Computed values

| Formula | Symmetry | Case | Method | Remark | Result |
|---|---|---|---|---|---|
| WMo2Se4Te2 | P3m1 | - | HSEsol | - | calculated minimum direct band gap 1.055 eV |
| ordered Cd0.5Hg0.5S | R3m, rhombohedral | - | HSE06 | - | calculated minimum direct band gap 1.082 eV |
| BaRhO6I | P312 | at 15 GPa | HSE06 | doubtful: two programs disagree under PBEsol | unit-cell edge length a 5.095 Å; average nearest-neighbour interatomic distance 1.944 Å |
| WNi8 | I4/mmm, tetragonal | +2.4% uniaxial strain along [100], other dimensions held | PET-OMat-S (machine-learned potential) | - | energy relative to the unstrained structure 6.930 meV/atom; uniaxial stress (+ tensile, − compressive) 7.861 GPa |
| Nb6FeBi2 | P-62m | -1.5% biaxial strain in the (11-20) plane | r2SCAN | - | density of electronic states g(E) within roughly 0.2 eV on either side of the Fermi level 0.698 states/eV per atom; energy relative to the unstrained structure 4.140 meV/atom; ⟨σ∥⟩ (tension positive) -2.914 GPa |
| SrCF | C2/m, monoclinic | -4.5% biaxial strain in the (001) plane | r2SCAN | - | energy relative to the unstrained structure 26.11 meV/atom; ⟨σ∥⟩ (tension positive) -5.369 GPa |
| ordered Al2CS0.5Se0.5 | I-4, tetragonal | - | PBEsol | - | cell volume per atom 15.9 Å³/atom |
| ordered Mg0.125Cd0.875S0.5Se0.5 | P3m1, trigonal | - | HSE06 | - | calculated bandgap energy 1.74 eV |
| Zr2NbB6 | R-3m, rhombohedral | - | rMS-RPBEl | - | formation enthalpy -0.94 eV/atom |
| Ba2ReNiO6 | Fm-3m, cubic | - | PBEsol | - | cell volume per atom 12.8 Å³/atom |
| ordered In0.5Al0.5Cl3 | C2, monoclinic | +1.5% uniaxial strain along [100], other dimensions held | r²SCAN+D3(BJ) | - | median optical excitation energy 10.06 eV; energy relative to the unstrained structure 0.675 meV/atom; uniaxial stress (+ tensile, − compressive) 0.838 GPa |
| Ti4Mn3Pd | P4/mmm, tetragonal | - | TASK | doubtful | density of electronic states g(E) within roughly 0.2 eV on either side of the Fermi level 0.793 states/eV per atom; spin polarization near the Fermi level -43.14 %; largest single-site spin moment (m_max) 3.521 μ_B |
| EuCu2Si2 | I4/mmm, tetragonal | at 4 GPa | rMS-RPBEl | - | total magnetic moment per atom 1.34 μ_B/atom |
| Cu12In3Sn | P4/mmm, tetragonal | - | HSEsol | - | cell volume per atom 13.7 Å³/atom |
| ordered In0.5Ga0.5N | P-3m1, trigonal | - | OFR2 | - | hole eff. mass (directional harmonic avg.) 0.620 m_e |
| CsRbPdC2 | P3m1, trigonal | - | PBEsol | without LO-TO splitting | highest Γ-point phonon frequency 1826 cm⁻¹ |